OsAl (Pm-3m), interstitial Ar, most stable site, Ar next to 4 Al and 2 Os, host Os displaced off the lattice sites, Ar taken from Ar gas
functional: r2SCAN+rVV10 on rescaled r2SCAN geometries
remark: not checked against measurements; the small cell strains the interstitial, raising its energy
heat of solution without zero-point correction: 12.42 eV
solution energy including r2SCAN zero-point energy: 12.47 eV

VSi₂ (vanadium disilicide) (#180), one F atom captured by the Si monovacancy, F with 2 V and 4 Si neighbors, incl. vacancy formation, μ_F from HF with H₂ released, μ_Si from pure Si
functional: RPBE on rescaled r2SCAN geometries
remark: not checked against measurements
heat of solution without zero-point correction: 3.58 eV
solution energy including r2SCAN zero-point energy: 3.53 eV

RhSi (rhodium silicide) (#62), carbon in an interstitial position (Cᵢ), energetically preferred site, relative to C in diamond
functional: RPBE on rescaled r2SCAN geometries
remark: not checked against measurements
heat of solution without zero-point correction: 3.09 eV

Ta4N3 (I4/mmm), Os on N's site, vacancy-ordered rock-salt structure, the lowest of the inequivalent sites
functional: PBEsol on r2SCAN geometries
remark: not checked against measurements
solution energy of Os relative to bulk Os and N₂: 9.09 eV

CoSi₂ (cobalt disilicide) (#225), niobium substituting for silicon (Nb_Si)
functional: r²SCAN
remark: not checked against measurements
Nb impurity formation energy, referenced to bulk Nb and bulk Si: 0.58 eV

TiSi (Pnma), interstitial P, most stable site, P next to 4 Ti and 4 Si, P taken from PH3 with release of H2
functional: r²SCAN
remark: not checked against measurements
heat of solution without zero-point correction: 3.06 eV
zero-point-corrected energy of solution ΔE_sol: 2.89 eV

isolated Rh atom dissolved in compacted a-SiO₂, charge state +3, E_F at midgap, averaged over the lowest-energy site of each cell
functional: r²SCAN
remark: not checked against measurements; the glass is a bond-switching model
E_sol vs. bulk Rh: 9.41 eV
solution energy relative to an isolated Rh atom: 4.01 eV

vitreous Al₃O₃N, one triplet O2 molecule, lowest-energy solute site in one amorphous cell, centred 2.18 Å from the nearest atom of the solute-free host, minimum solute–host separation r(O–Al) = 2.16 Å
functional: PBE0-D3(BJ) on r2SCAN+rVV10 geometries
remark: not checked against measurements; a learned potential made the glass; the search can miss sites where the gas takes an electron or reacts; the gas is partly an ion, which semilocal DFT favours; another electronic state may be lower
ΔE_sol (free gas → dissolved state, negative if exothermic): 1.48 eV

Ta₂C (tantalum hemicarbide) (#164), ruthenium in an interstitial position (Ruᵢ)
functional: RPBE on r2SCAN geometries
remark: not checked against measurements
E_sol(Ru) vs. bulk Ru: 5.65 eV

ScAl (#221), yttrium substituting for scandium (Y_Sc)
functional: r²SCAN
remark: not checked against measurements
Y impurity formation energy, referenced to bulk Y and bulk Sc: 0.26 eV

an extra Mo atom in amorphous ZrO2, charge +2, Fermi level at mid-gap, mean over cells' lowest sites
functional: DD-PBE0 on r2SCAN geometries
remark: not checked against measurements; a learned potential made the glass; charge or spin leaves the guest in some cells
solution energy relative to an isolated Mo atom: -5.06 eV

interstitial Rh in amorphous SiBCN containing 8% H, q = 0, average of the lowest-energy sites of the cells
functional: r2SCAN+rVV10 on r2SCAN geometries
remark: not checked against measurements; the glass is a bond-switching model; the guest binds to a flaw of the glass in some cells; the glass settled further in some cells; charge or spin leaves the guest in some cells
E_sol vs. bulk Rh: 0.46 eV
solution energy relative to an isolated Rh atom: -5.33 eV

vitreous TiSi₂O₆, one N2 molecule, lowest-energy solute site in one amorphous cell, centred 3.12 Å from the nearest atom of the solute-free host, minimum solute–host separation r(N–Ti) = 2.60 Å
functional: r2SCAN on r2SCAN+rVV10 geometries
remark: not checked against measurements; a learned potential made the glass; bonds of the glass change
ΔE_sol (free gas → dissolved state, negative if exothermic): -0.13 eV

vitreous Hf₂Si₂O₅N₂, one He atom, lowest-energy solute site in one amorphous cell, centred 2.69 Å from the nearest atom of the solute-free host, minimum solute–host separation r(He–O) = 2.70 Å
functional: rev-vdW-DF2 on r2SCAN+rVV10 geometries
remark: not checked against measurements; a learned potential made the glass
ΔE_sol (free gas → dissolved state, negative if exothermic): 0.00 eV

amorphous Ga2O3, one N2 molecule, at one cell's lowest site, centred 2.12 Å from the nearest atom of the undisturbed glass, closest contact N to O 2.47 Å
functional: PBE0-D3(BJ) on r2SCAN+rVV10 geometries
remark: not checked against measurements; a learned potential made the glass
ΔE_sol (free gas → dissolved state, negative if exothermic): 0.93 eV

W₂C (ditungsten carbide) (#162), chromium substituting for tungsten (Cr_W)
functional: optB86b-vdW on r2SCAN geometries
remark: not checked against measurements
Cr impurity formation energy, referenced to bulk Cr and bulk W: 0.04 eV